First-principles data

zinc-blende GaP (F-43m), Si on Ga's site, with the pure elements as reservoirs by r2SCAN with HSE06 band edges (remark: not checked against measurements) -> ΔHf (EF = E_VBM + Eg/2) 1.00 eV, favored charge state for the Fermi level at the gap center 1 e
wurtzite gallium(III) nitride, interstitial sodium atom, μi = μi(pure element) for every species by rev-vdW-DF2 with HSE06 band edges (remark: a lower state may be missing; not checked against measurements) -> ΔHf (EF = E_VBM + Eg/2) 3.02 eV, favored charge state for the Fermi level at the gap center 1 e
tetragonal PTO, interstitial aluminum atom, μi = μi(pure element) for every species by rev-vdW-DF2 with HSE06 band edges (remark: a lower state may be missing; not checked against measurements) -> ΔHf (EF = E_VBM + Eg/2) -1.77 eV, favored charge state for the Fermi level at the gap center 3 e
hexagonal germania, interstitial tantalum atom, μi = μi(pure element) for every species by r2SCAN with HSE06 band edges (remark: a lower state may be missing; an unsure finite-size correction; the guest may have taken a host atom's site; not checked against measurements) -> ΔHf (EF = E_VBM + Eg/2) -2.21 eV, favored charge state for the Fermi level at the gap center 3 e
B-niobium(V) oxide, phosphorus dopant on an oxygen site, Wyckoff site 4e with 2 Nb neighbors at an average distance of 1.93 Å, chemical potentials set to those of the pure elements by rev-vdW-DF2 with HSE06 band edges (remark: a lower state may be missing; an unsure finite-size correction; not checked against measurements) -> ΔHf (EF = E_VBM + Eg/2) -1.11 eV, favored charge state for the Fermi level at the gap center 7 e
γ-indium monoselenide (R3m, no. 160), interstitial molybdenum atom, μi = μi(pure element) for every species by r2SCAN+rVV10 with HSE06 band edges (remark: a lower state may be missing; not checked against measurements) -> ΔHf (EF = E_VBM + Eg/2) 3.09 eV, favored charge state for the Fermi level at the gap center 2 e
ZB indium(III) phosphide, gadolinium dopant on an indium site, μi = μi(pure element) for every species by hybrid DFT (HSE06) (remark: the guest's 4f shell is frozen; not checked against measurements) -> ΔHf (EF = E_VBM + Eg/2) -1.24 eV, favored charge state for the Fermi level at the gap center 0.00 e, defect formation energy at the valence band maximum (q = 0) -1.24 eV
sinoite (disilicon dinitride oxide), interstitial nickel atom, μi = μi(pure element) for every species by r2SCAN with HSE06 band edges (remark: a lower state may be missing; not checked against measurements) -> ΔHf (EF = E_VBM + Eg/2) 3.19 eV, favored charge state for the Fermi level at the gap center 1 e
ordered Ge₀.₂₅Si₀.₇₅ (P4̄m2, no. 115), copper dopant on a silicon site, at the 2g position of the ordered alloy, a site surrounded by 2 Si and 2 Ge atoms at 2.38 Å on average, with chemical potentials set to their elemental values by rev-vdW-DF2 with HSE06 band edges (remark: not checked against measurements) -> ΔHf (EF = E_VBM + Eg/2) 1.91 eV, favored charge state for the Fermi level at the gap center -1 e
zinc-blende aluminum antimonide, tin dopant on an aluminum site, μi = μi(pure element) for every species by r2SCAN+rVV10 with HSE06 band edges (remark: not checked against measurements) -> ΔHf (EF = E_VBM + Eg/2) 0.86 eV, favored charge state for the Fermi level at the gap center 1 e
wurtzite aluminum nitride (P6₃mc, no. 186), arsenic dopant on an aluminum site, μi = μi(pure element) for every species by rev-vdW-DF2 with HSE06 band edges (remark: not checked against measurements) -> ΔHf (EF = E_VBM + Eg/2) 5.74 eV, favored charge state for the Fermi level at the gap center 2 e
HfZrO4 (P-1), In on Zr's site, an ordered alloy, with the pure elements as reservoirs by rev-vdW-DF2 with HSE06 band edges (remark: not checked against measurements) -> ΔHf (EF = E_VBM + Eg/2) 6.27 eV, favored charge state for the Fermi level at the gap center -1 e
α-arsenic tritelluride, interstitial lithium atom, μi = μi(pure element) for every species by r2SCAN+rVV10 with HSE06 band edges (remark: a lower state may be missing; not checked against measurements) -> ΔHf (EF = E_VBM + Eg/2) -1.23 eV, favored charge state for the Fermi level at the gap center 1 e
cubic perovskite STO, interstitial aluminum atom, μi = μi(pure element) for every species by rev-vdW-DF2 with HSE06 band edges (remark: a lower state may be missing; not checked against measurements) -> ΔHf (EF = E_VBM + Eg/2) -0.94 eV, favored charge state for the Fermi level at the gap center 3 e
alpha-gallium(III) oxide, iron dopant on a gallium site, μi = μi(pure element) for every species by hybrid DFT (HSE06) (remark: a hybrid suits this metal reservoir poorly; not checked against measurements) -> ΔHf (EF = E_VBM + Eg/2) 0.62 eV, favored charge state for the Fermi level at the gap center 0.00 e, defect formation energy at the valence band maximum (q = +2) -1.16 eV, defect formation energy at the valence band maximum (q = +1) -0.34 eV, defect formation energy at the valence band maximum (q = 0) 0.62 eV, defect formation energy at the valence band maximum (q = -1) 4.49 eV
3R-MoS2 (R3m), C on Mo's site, with the pure elements as reservoirs by hybrid DFT (HSE06) (remark: a hybrid suits this metal reservoir poorly; not checked against measurements) -> ΔHf (EF = E_VBM + Eg/2) 7.80 eV, favored charge state for the Fermi level at the gap center -1 e, defect formation energy at the valence band maximum (q = 0) 8.08 eV, defect formation energy at the valence band maximum (q = -1) 8.47 eV, defect formation energy at the valence band maximum (q = -2) 9.42 eV
indium gallium zinc oxide (R3m, no. 160), titanium dopant on an indium site, μi = μi(pure element) for every species by r2SCAN with HSE06 band edges (remark: not checked against measurements) -> ΔHf (EF = E_VBM + Eg/2) -4.61 eV, favored charge state for the Fermi level at the gap center 1 e
ordered PbZr₀.₅Ti₀.₅O₃ (R3m, no. 160), interstitial hydrogen atom, μi = μi(pure element) for every species by hybrid DFT (HSE06) (remark: a lower state may be missing; not checked against measurements) -> ΔHf (EF = E_VBM + Eg/2) -0.07 eV, favored charge state for the Fermi level at the gap center 1 e, defect formation energy at the valence band maximum (q = +1) -2.04 eV, defect formation energy at the valence band maximum (q = 0) 1.22 eV, defect formation energy at the valence band maximum (q = -1) 4.51 eV
zinc-blende Ge₀.₅Si₀.₅, zinc dopant on a germanium site, μi = μi(pure element) for every species by hybrid DFT (HSE06) (remark: not checked against measurements) -> ΔHf (EF = E_VBM + Eg/2) 1.66 eV, favored charge state for the Fermi level at the gap center -1 e, defect formation energy at the valence band maximum (q = 0) 1.94 eV, defect formation energy at the valence band maximum (q = -1) 2.21 eV, defect formation energy at the valence band maximum (q = -2) 2.77 eV
CuAu-ordered GaAlAs2 (P-4m2), interstitial O, an ordered alloy, with the pure elements as reservoirs by r2SCAN with HSE06 band edges (remark: a lower state may be missing; not checked against measurements) -> ΔHf (EF = E_VBM + Eg/2) -1.52 eV, favored charge state for the Fermi level at the gap center 0.00 e
α-germanium monotelluride, potassium dopant on a germanium site, μi = μi(pure element) for every species by r2SCAN+rVV10 with HSE06 band edges (remark: not checked against measurements) -> ΔHf (EF = E_VBM + Eg/2) -1.75 eV, favored charge state for the Fermi level at the gap center -1 e
hexagonal indium(III) nitride, antimony dopant on an indium site, μi = μi(pure element) for every species by hybrid DFT (HSE06) (remark: an unsure finite-size correction; not checked against measurements) -> ΔHf (EF = E_VBM + Eg/2) -1.02 eV, favored charge state for the Fermi level at the gap center 2 e, defect formation energy at the valence band maximum (q = +2) -1.70 eV
anatase (titania), silicon dopant on an oxygen site, μi = μi(pure element) for every species by hybrid DFT (HSE06) (remark: an unsure finite-size correction; not checked against measurements) -> ΔHf (EF = E_VBM + Eg/2) -6.38 eV, favored charge state for the Fermi level at the gap center 6 e, defect formation energy at the valence band maximum (q = +6) -17.42 eV
cubic yttria (Ia3̄, no. 206), ruthenium dopant on an yttrium site, 8a site, 6-fold coordinated by O, average neighbour distance 2.28 Å, with elemental reservoirs by hybrid DFT (HSE06) (remark: a hybrid suits this metal reservoir poorly; not checked against measurements) -> ΔHf (EF = E_VBM + Eg/2) 7.91 eV, favored charge state for the Fermi level at the gap center 1 e, defect formation energy at the valence band maximum (q = +2) 3.24 eV, defect formation energy at the valence band maximum (q = +1) 5.08 eV, defect formation energy at the valence band maximum (q = 0) 7.96 eV, defect formation energy at the valence band maximum (q = -1) 11.79 eV
InAl7N8 (Cm), Ni on In's site, an ordered alloy, with the pure elements as reservoirs by r2SCAN with HSE06 band edges (remark: not checked against measurements) -> ΔHf (EF = E_VBM + Eg/2) 1.15 eV, favored charge state for the Fermi level at the gap center 0.00 e
bixbyite indium(III) oxide (Ia3̄, no. 206), interstitial argon atom, μi = μi(pure element) for every species by r2SCAN with HSE06 band edges (remark: a lower state may be missing; not checked against measurements) -> ΔHf (EF = E_VBM + Eg/2) 5.16 eV, favored charge state for the Fermi level at the gap center 0.00 e
diamond cubic silicon, interstitial copper atom, μi = μi(pure element) for every species by hybrid DFT (HSE06) (remark: a lower state may be missing; not checked against measurements) -> ΔHf (EF = E_VBM + Eg/2) 1.33 eV, favored charge state for the Fermi level at the gap center 1 e, defect formation energy at the valence band maximum (q = +1) 0.76 eV, defect formation energy at the valence band maximum (q = 0) 1.79 eV
t-zirconium dioxide, silicon dopant on an oxygen site, μi = μi(pure element) for every species by r2SCAN with HSE06 band edges (remark: an unsure finite-size correction; not checked against measurements) -> ΔHf (EF = E_VBM + Eg/2) 0.82 eV, favored charge state for the Fermi level at the gap center 6 e
hafnium orthosilicate (I4₁/amd, no. 141), interstitial chlorine atom, μi = μi(pure element) for every species by r2SCAN with HSE06 band edges (remark: a lower state may be missing; not checked against measurements) -> ΔHf (EF = E_VBM + Eg/2) 5.33 eV, favored charge state for the Fermi level at the gap center -1 e
zinc-blende cadmium sulphide, germanium dopant on a sulfur site, μi = μi(pure element) for every species by rev-vdW-DF2 with HSE06 band edges (remark: not checked against measurements) -> ΔHf (EF = E_VBM + Eg/2) 3.72 eV, favored charge state for the Fermi level at the gap center 0.00 e
zirconium orthosilicate (I4₁/amd, no. 141), niobium dopant on a silicon site, μi = μi(pure element) for every species by r2SCAN with HSE06 band edges (remark: not converged with the cell's size; not checked against measurements) -> ΔHf (EF = E_VBM + Eg/2) 2.00 eV, favored charge state for the Fermi level at the gap center 1 e
YAl₃N₄ (Cm, no. 8), oxygen dopant on a nitrogen site, ordered alloy, lattice site 2a, coordination shell Al ×2, Y ×2 at avg. 1.99 Å, μi = μi(pure element) by hybrid DFT (HSE06) (remark: a lower state may be missing; not checked against measurements) -> ΔHf (EF = E_VBM + Eg/2) -3.60 eV, favored charge state for the Fermi level at the gap center 1 e, defect formation energy at the valence band maximum (q = +1) -5.47 eV